Computed values

crystal; space group; functional; result
In7AlSb8; F-43m; r2SCAN+rVV10; "density 5.52 g/cm³; energy above competing phases 5 meV/atom; cohesive energy 2.99 eV/atom"
(112) BeSiAs2 surface; P-4m2; DFT (r2SCAN); ionization potential 5.4 eV
Ta3Ir12Ge2; C222; DFT (r2SCAN); volume 15 Å³ per atom
BaCoGeO; P4/nmm; r2SCAN+rVV10; "largest atomic moment 0.29 μB; magnetisation 0.00 T; size of the spin polarisation at Fermi level 0.00 %; lead of parallel spins over the best other order -50 meV per magnetic atom"